Simulation summary

Formula, Space group, System, Functional, Remark, Result, observed
AgHg2GaSe2S2, Cm, -, MS0, -, formation energy from the elements -0.3 eV atom⁻¹, -
KMnTe2, "I-4m2, tetragonal", -, optB88-vdW, -, volume per atom 33 Å³/atom, -
Sr2Rh3Sn, "R-3m, rhombohedral", -, PET-OMat-S (machine-learned potential), -, volume per atom 21 Å³/atom, -
RhPb2, "I4/mcm, tetragonal", -, HSE06 hybrid DFT, -, formation energy from the elements -0.2 eV atom⁻¹, -
CaGa4O7, "C2/c, monoclinic", -, HSE06 hybrid DFT, -, calculated band gap 4.5 eV, -
LaInSe2, "P21/m, monoclinic", -, GGA-PBEsol, doubtful, εs 29, -
Zr2TiFe3, "R-3m, rhombohedral", -, PBEsol+SOC, doubtful: the result may owe much to the strain of another method's geometry, net magnetic moment μ 0.5 μB per atom, -
PdAs2, "Pnnm, orthorhombic", -, vdW-DF2, -, calculated band gap 0.0 eV, -
ordered Ba0.75Ca0.25S, "Cmmm, orthorhombic", -, r2SCAN+D3(BJ)+SOC, doubtful, electron effective mass m* 0.45 m_0, -
SrRuO3, "I4/mcm, tetragonal", +1% uniaxial strain along [001], AM05, -, N(E) within ~0.2 eV of EF 0.554 states/eV per atom; spin polarization near the Fermi level -12.59 %; maximum site-projected spin moment 1.105 μB, "unstrained SrRuO3 (perovskite, Pnma): ordered moment 1.4 μB (for Ru, neutron diffraction)"
SrCr2Sb2, "P-3m1, trigonal", -, PET-OMat-S (machine-learned potential), -, stiffness matrix element C44 23.98 GPa; VRH Poisson's ratio 0.331; longitudinal wave velocity of the polycrystalline aggregate 3.583 km s⁻¹; transverse sound velocity vt of the polycrystalline aggregate 1.802 km s⁻¹; Debye temperature derived from elastic moduli 197.6 K, -
PtRh2Cu, "Cmmm, orthorhombic", -, GGA-PBEsol, -, formation energy from the elements 0.0 eV atom⁻¹, -